Computed values

Ta$_{2}$Sn$_{2}$SSe$_{7}$ (space group P3m1, #156) / HSE06+D3(BJ) / calculated band gap 0.00 eV
HgF (space group P6$_{3}$mc, #186) / r2SCAN+D4 / calculated band gap 0.00 eV
Au$_{5}$Cu (space group P2/m, #10) / r2SCAN / calculated band gap 0.00 eV
ZrS2 (space group P63mc), -1% biaxial strain in the (0001) plane / SCAN+rVV10 / calculated band gap 1.30 eV [observed: unstrained ZrS2 (1T, P-3m1): band gap 1.68 eV]
Zr$_{3}$HfS$_{3}$Se$_{5}$ (space group Cm, #8), under 2 GPa pressure / HSE06+D3(BJ) / calculated band gap 0.90 eV
CoMoTiHf (space group P4mm, #99) / PBEsol+DMFT / calculated band gap 0.00 eV
AuGe$_{4}$ (space group P3$_{1}$21, #152) / r2SCAN / calculated band gap 0.00 eV
Ag$_{3}$Cu$_{3}$Ti$_{2}$ (space group Pmm2, #25), biaxially strained by +2.4% in the (001) plane / r2SCAN / calculated band gap 0.00 eV